First-principles data

optB88-vdW//rev-vdW-DF2 predicts that the reaction Ni(CH2CHCH2)(Cp)* → Ni(Cp)* + CH2CHCH2* on Ni-terminated δ-Ni2Si(100) (axes b < a < c) precovered with 2.9 N(CH3)2 per nm² (1.05 nm² cell) (remark: the same calculation in rev-vdW-DF2 missed its lab check on clean surfaces' barriers; the surface itself rearranges; the layer rearranges into a higher form than its reference, and a lower one may exist) has an E_TS − E(gas-phase reactant) of -0.64 eV. HSE06 on r2SCAN geometries gives heavily bismuth-doped GaN (P63mc, 2.78% of the nitrogen replaced, 1.2×10²¹ dopant atoms/cm³) (periodic array of neutral dopants, at the undoped r2SCAN lattice, no spin-orbit coupling) (remark: not checked against measurements) a calculated lowest in-gap impurity band centre, E − E_VBM of 0.86 eV, a calculated E_IB,bottom − E_V for the lowest impurity band in the gap of 0.82 eV, a calculated upper band edge of the lowest dopant band within the bandgap, referenced to the VBM of 1.02 eV, a percent occupancy of the lowest impurity band in the forbidden gap of 100 %, a share on Bi of the lowest impurity band in the gap of 38 % and a Bi-neighbor share of the lowest in-gap impurity band of 22 %. optB88-vdW//rev-vdW-DF2 predicts that the reaction Ni(EtCp)2(g) + 2/3 Si3H8(g) → NiSi2(s) + EtCpH(g) + cyclo[C(CHCH3)CHCHCHCH](g) + 8/3 H2(g) (EtCpH: 1-ethylcyclopentadiene) (remark: this method missed its lab check, putting depositions too far uphill) has a ΔE_elec of reaction of -1.00 eV, a free energy of reaction, ΔG_r, at 200 °C and a partial pressure of 1 bar for each gas of -2.81 eV, a free energy of reaction, ΔG_r, at 300 °C and a partial pressure of 1 bar for each gas of -3.15 eV and a free energy of reaction, ΔG_r, at 400 °C and a partial pressure of 1 bar for each gas of -3.49 eV. PBEsol at r2SCAN's lattice gives Ga-site Ca next to F in an interstitial position in gallium(III) nitride (charge -2, Cs symmetry, local vibrational mode: the 3rd highest of 8 found about its light atoms, mostly of atoms other than the defect's F) (remark: further local modes may be missing) a vibrational frequency in the harmonic approximation of 762 cm^-1. r2SCAN predicts that a CuBe(111) slab in Pm-3m, cubic (15.4 Å slab, relaxed in the 1×1 cell, cut between atomic planes 0.77 Å apart, with Cu outermost on one side and Be on the other, on the side cut with Cu outermost, for the outermost Cu atom) has a vertical shift from the bulk lattice site (positive towards the vacuum) of -0.19 Å, a magnitude of the lateral shift from the unrelaxed bulk position of 0.00 Å, a Bader effective charge Q of -0.82 e and a nearest Cu–Be separation of 2.202 Å. HSE06-D3(BJ)//r2SCAN+rVV10 predicts that the etch step (*N)2Si(OH)2 + H2O(g) + NH3(g) → (*N)Si(OH)3 + *NH + NH3(g) (H2O breaking the Si-N back bond, with NH3 as the proton's relay; once the site has reacted with 1 H2O; the site also has a dative bond to *NH2) on β-Si3N4(0001) terminated with 6.0 NH2/nm² and 6.0 NH/nm² (1.50 nm² cell) (remark: r2SCAN+rVV10 missed its lab check on barriers; a barrierless path may exist; a higher saddle may lie on the way; a lower path may exist; other bonds change too; the saddle covers only a later part of the step) has an activation energy E_a, referenced to the adsorbed state of 2.79 eV and a transition state energy with respect to the separated reactants of 1.82 eV. r2SCAN gives an O atom (bonded to 2 In and 2 Zn; 3.30 Å from the defect) at interstitial H (charge +1; as a hydroxyl; nearest metals In at 2.5 Å, In at 2.6 Å, Zn at 2.7 Å, In at 2.8 Å and Zn at 2.9 Å) in amorphous InZnO_x (In/Zn = 2/1) (remark: not checked against measurements; a learned potential made the glass; without the cell's charged background, about 0.2 eV higher per unit of positive charge; with the core hole its sign may differ) an initial-state ΔBE(O 1s) vs. the O mean in the defect-free film of 0.12 eV and an O 1s binding energy shift without final-state effects, relative to the same atom in the absence of the defect of 0.00 eV. transition-state theory on RPBE with PBEsol's prefactor gives a single Al adatom at a B step (with a triangular microfacet) of Rh(111) (remark: the same calculation in r2SCAN+rVV10 missed its lab check on barriers) a single-path rate of terrace migration by hopping at 25 °C of 4.5e+09 s⁻¹, a single-path rate of terrace migration by hopping at 100 °C of 1.7e+10 s⁻¹, a single-path rate of terrace migration by hopping at 250 °C of 8.3e+10 s⁻¹ and a single-path rate of terrace migration by hopping at 400 °C of 2e+11 s⁻¹. DD-PBE0 on HSE06 geometries gives O-site F next to O-site N in anatase titania (charge +1, spin 1/2, about Cs symmetry, nucleus: O with 3 Ti at 1.81 to 2.06 Å, 2.55 Å from the atom with the most spin) (remark: this charge is never the stable one) a ¹⁷O isotropic hyperfine coupling constant of -1.20 MHz, an anisotropic ¹⁷O hyperfine coupling constant b (A∥ = a + 2b) of -1.70 MHz, an eQV_zz/h at the ¹⁷O nucleus of 0.93 MHz and an atomic spin population (Voronoi partitioning) of 0.012 electrons. r2SCAN with half a core hole predicts that an O atom (of a hydroxyl; neighbours Ga at 1.89 Å (which has 5 O), Zn at 1.93 Å (4 O); H at 0.995 Å; 0.99 Å from the defect) at interstitial H (charge +1; as a hydroxyl; nearest metals Ga at 2.3 Å, Zn at 2.4 Å, Ga at 2.8 Å, In at 3.1 Å and Zn at 3.2 Å) in amorphous In-Ga-Zn-O (In:Ga:Zn = 4:2:3) (1 eV broadening, energy scale calibrated to ZnO's measured peak) (remark: not checked against measurements; a learned potential made the glass) has an oxygen K-shell absorption cross-section σ at the spectrum's only peak of 1.59 Mb. HSE06-D3(BJ)//r2SCAN+rVV10 gives the ligand transfer F* + Zn(CH3)2 → CH3* + ZnF(CH3), which hands CH3 to a top Zn atom (originally bonded to 5 F) on ZnF2(110) (1.65 nm² cell) (remark: not checked against measurements) an adsorption energy of the reactant in the initial state, negative when bound of -0.73 eV, a ΔE (separated reactants → separated products) of 1.13 eV, a reaction energy with products still adsorbed, relative to the separated reactants of -0.61 eV, an E_des(product) of 1.74 eV and a ΔE_rxn (separated reactants → separated products, lowest-energy surface configuration found) of 0.85 eV. transition-state theory on rev-vdW-DF2 with r2SCAN+rVV10's prefactor predicts that a single Ag adatom on Si(111), with one F on each top Si atom (remark: the same calculation in r2SCAN+rVV10 missed its lab check on barriers; an idealized termination) has a hopping rate per path in the easiest direction at 25 °C of 2.9e+10 s⁻¹ and a hopping rate per path in the easiest direction at 100 °C of 6.3e+10 s⁻¹. HSE06 predicts that an As vacancy near the interface of In0.5Ga0.5P strained in-plane to the GaAs(001) lattice (2.1 Å into the GaAs from interface 1, at a site bonded to 4 Ga) (remark: one site in one model; one charge is only metastable; this method missed its lab check) has a defect level above the GaAs VBM for a change of charge from +2 to +1 with atoms frozen in the initial-state geometry of 0.43 eV, a structural relaxation energy after vertical charging, q = +2 to q = +1 of 0.67 eV and a ΔQ between the relaxed geometries of charge states +2 and +1 of 11.0 amu^½ Å. r2SCAN gives TaIr in Pmma (remark: not checked against measurements; the phonons aren't converged; the lattice has imaginary phonons at 295 K in one or more functionals) a ρ₀λ product along a (constant mean free path approximation) of 11.6 ×10⁻¹⁶ Ω m², a ρλ along the b axis at constant λ of 6.58 ×10⁻¹⁶ Ω m², a ρ₀λ product along c (constant mean free path approximation) of 10.0 ×10⁻¹⁶ Ω m² and a direction-averaged ρ₀λ product (constant mean free path approximation) of 8.89 ×10⁻¹⁶ Ω m². r2SCAN on r2SCAN+rVV10 geometries predicts that a Hf atom (bonded to 3 N and C, and to 3 W of the surface) of intact adsorbed HfCp(NMe2)3 on adsorbate-free W (110) facet (coverage 0.88 per nm²) (remark: partly dissociated, with a bond stretched by over 18%) has an atoms-in-molecules (AIM) charge on Hf in the ground state of 2.06 e, a final-state Bader charge of Hf, including the core-hole charge of 1.72 e and an increase in the adsorbate's Bader electron population with the core hole (an overestimate of the charge transfer) of 1.14. r2SCAN gives an O atom (bonded to 1 Ga and 2 Zn; 3.75 Å from the defect) at an O vacancy (charge +2; the missing O was bonded to 2 Ga and 1 Zn; nearest metals Zn at 2.0 Å, Ga at 2.4 Å, Ga at 3.0 Å, Zn at 3.5 Å and In at 3.6 Å) in amorphous In-Ga-Zn oxide (In:Ga:Zn = 1:4:1) (remark: not checked against measurements; a learned potential made the glass; without the cell's charged background, about 0.2 eV higher per unit of positive charge; with the core hole its sign may differ) an initial-state ΔBE(O 1s) vs. the O mean in the defect-free film of -0.32 eV and an O 1s binding energy shift without final-state effects, relative to the same atom in the absence of the defect of 0.33 eV.